DFT results

| Crystal | Theory | Length of the longest C-N bond within the adsorbed species [angstrom] |
|---|---|---|
| CH3NCCH adsorbed on Al/Co-terminated CoAl(110) | rev-vdW-DF2 | 1.46 |